Calculated properties

compound; case; method; remark; result
H-passivated Si(100)-2×1 with each dimer atom bonded to one H; bis(acetylacetonato)dicarbonylruthenium adsorbed, 2.36 nm² cell; rev-vdW-DF2//r2SCAN+rVV10; not checked against measurements; molecular adsorption energy (negative if bound) -0.54 eV
TiN(100) (clean surface); "bis(1-dimethylamino-2-propoxo)copper adsorbed on a full inhibitor layer of aniline (bound by aniline → C6H6N* + ½ H2; 4.5 per nm²), 1.78 nm² cell"; transition-state theory on r2SCAN+rVV10; "not checked against measurements; its electronic state is in doubt; with estimated vibrations"; log10 of the rate constant of molecular desorption in s⁻¹ (150 °C) 11.6
clean Cu(111) surface; "reaction C8H20NSi* + H2O → SiMe2(nBu)(NMe2) + OH* at a full inhibitor layer of butyl(dimethylamino)dimethylsilane (bound by SiMe2(nBu)(NMe2) → SiC8H20N* + ½ H2; 1.3 per nm²), 1.48 nm² cell, gas at 10 Pa"; transition-state theory on rev-vdW-DF2//r2SCAN+rVV10; r2SCAN+rVV10 missed its lab check on layers' densities and losses; "Arrhenius activation energy of the reaction from the adsorbed state (250 °C) 1.09 eV; log10 of the rate constant of the reaction from the adsorbed state in s⁻¹ (250 °C) -0.1; log10 of the reverse rate constant in s⁻¹ (250 °C) -1.7; Arrhenius activation energy of desorption of the gaseous product (250 °C) 0.93 eV; log10 of the rate constant of desorption of the gaseous product in s⁻¹ (250 °C) 9.5; log10 of the reaction probability per collision (250 °C) -11.2"
a-HfO2 (6.7 OH/nm²); "reaction O-H* + Y(MeCp)3 → O-Y(MeCp)2* + MeCpH (Y(MeCp)3 = tris(methylcyclopentadienyl)yttrium) at a full inhibitor layer of (dimethylamino)trimethylsilane (bound by SiMe3(NMe2) + H* → SiC3H9* + C2H7N; 2.5 per nm²), 1.19 nm² cell, gas at 10 Pa"; transition-state theory on r2SCAN+rVV10; "not checked against measurements; a surface atom is drawn up, over an unknown barrier; an unconfirmed saddle; one patch of a glass that a learned potential made; with estimated vibrations"; "Arrhenius activation energy of the reaction from the adsorbed state (250 °C) 2.43 eV; log10 of the prefactor of the reaction from the adsorbed state in s⁻¹ (250 °C) 11.1; log10 of the rate constant of the reaction from the adsorbed state in s⁻¹ (250 °C) -12.4; log10 of the reverse rate constant in s⁻¹ (250 °C) 7.5; log10 of the reaction probability per collision (250 °C) -23.1"
amorphous Si3N4 film surface with NH2 and NH site densities of 4.3 and 4.3 nm⁻², respectively; "reaction N-H* + Hf(NMe2)4 → N-Hf(NMe2)3* + HNMe2 (Hf(NMe2)4 = tetrakis(dimethylamido)hafnium) at a full inhibitor layer of phenol (bound by phenol → C6H5O* + H*; 1.7 per nm²), 1.16 nm² cell"; r2SCAN+rVV10; "one patch of a glass that a learned potential made; the slab has a lower form"; "Bader charge of the reacting H atom at the transition state 0.47 e; Bader charge of the reacting Hf atom at the transition state 2.46 e"
ZnO(0001) (wurtzite, hydroxylated, bridging OH 5.6/nm²); "reaction C3H9OSi* + H* → C3H10OSi at a full inhibitor layer of (dimethylamino)trimethylsilane (bound by SiMe3(NMe2) + H* → SiC3H9* + C2H7N; 2.8 per nm²), 1.44 nm² cell"; transition-state theory on r2SCAN+rVV10; "this method missed its lab check on layers' densities and losses; the polar slab has an unscreened field; the saddle may be that of another motion"; "Arrhenius activation energy of the forward reaction (250 °C) 1.58 eV; log10 of the prefactor of the forward reaction in s⁻¹ (250 °C) 13.2; log10 of the rate constant of the forward reaction in s⁻¹ (250 °C) -2.0; log10 of the reverse rate constant in s⁻¹ (250 °C) 9.5"
amorphous SiO2 with 4.1 OH per nm²; "reaction [C8H18O3P]* + Ru(tmm)(CO)3 → [C8H18O3P]Ru(tmm)(CO)2* + CO (Ru(tmm)(CO)3 = tricarbonyl(trimethylenemethane)ruthenium) at a full inhibitor layer of octylphosphonic acid (bound by OctPO3H2 + OH* → PC8H18O3* + H2O; 4.1 per nm²), less one molecule per cell,, 1.45 nm² cell, gas at 10 Pa"; transition-state theory on HSE06-D3(BJ)//r2SCAN+rVV10; "not checked against measurements; an unconfirmed saddle; one patch of a glass that a learned potential made; the reference layer relaxed to a lower form; the separated products may be too high; the slab has a lower form; with estimated vibrations"; "log10 of the net rate per site in s⁻¹, ignoring competing reactions (150 °C) -22.7; log10 of the net rate per site in s⁻¹, ignoring competing reactions (250 °C) -18.7; log10 of the net rate per site in s⁻¹, ignoring competing reactions (350 °C) -16.0"
bare cubic TaN(100), distorted; "reaction Hf(NMe2)4 → C8H23HfN4* + H* (by C-H scission, on the surface's metal atoms; Hf(NMe2)4 = tetrakis(dimethylamido)hafnium) at a full inhibitor layer of bis(dimethylamino)dimethylsilane (bound by SiMe2(NMe2)2 → SiC4H12N* + C2H6N*; 1.3 per nm²), 1.54 nm² cell"; r2SCAN+rVV10; "its electronic state is in doubt; the ideal slab's distortion is peculiar to this cell"; "Bader charge of the reacting Ta atom at the transition state 1.99 e; Bader charge of the reacting C atom at the transition state 0.35 e; Bader charge of the reacting H atom at the transition state -0.41 e"
Mo(110)-(2×1)-O (0.5 ML, threefold hollow sites); "HfCl4 adsorbed on a full inhibitor layer of (dimethylamino)trimethylsilane (bound by SiMe3(NMe2) → SiC3H9* + C2H6N*; 1.1 per nm²), 1.82 nm² cell, gas at 10 Pa"; transition-state theory on r2SCAN+rVV10; "not checked against measurements; with estimated vibrations"; log10 of the equilibrium fractional coverage by the intact molecule, ignoring reactions (250 °C) -0.9
bare WC(0001), ending in W; reaction MoO2Cl2 → MoOCl* + O* + Cl* (in which further bonds part too), 0.88 nm² cell; rev-vdW-DF2//r2SCAN+rVV10; "not checked against measurements; other bonds change too"; reaction energy (from the separated reactants to the adsorbed products, with the surface annealed) -5.62 eV
clean Ru(0001) surface; "reaction Hf(NMe2)4 → C8H23HfN4* + H* (by C-H scission; Hf(NMe2)4 = tetrakis(dimethylamido)hafnium) at a full inhibitor layer of butyltrihydroxysilane (bound by Si(nBu)(OH)3 → SiC4H11O3* + ½ H2; 5.1 per nm²), less one molecule per cell,, 1.57 nm² cell"; optB88-vdW//r2SCAN+rVV10; "not checked against measurements; from a constrained structure, not a true saddle; the reference layer relaxed to a lower form"; "transition-state energy (relative to the separated reactants) 1.91 eV; activation barrier (from the adsorbed state) 2.75 eV; shift of the transition-state energy by the inhibitor (inhibited less uninhibited surface, each at its best site) 4.64 eV"
4H-SiC(0001), with one OH on each top Si atom; reaction O-H* + Hf(OtBu)4 → O-Hf(OtBu)3* + tBuOH (Hf(OtBu)4 = tetrakis(tert-butoxo)hafnium), 1.80 nm² cell; r2SCAN+rVV10; on the hexagonally stacked one of this polytype's two terraces; length of the new Hf-O bond in the product 2.05 Å